Computed values

## Ag$_{2}$GeS$_{4}$Sr (space group #23)
LDA results
remark: doubtful: the gap is so narrow that the bands may be inverted
electron effective mass: 0.46 electron masses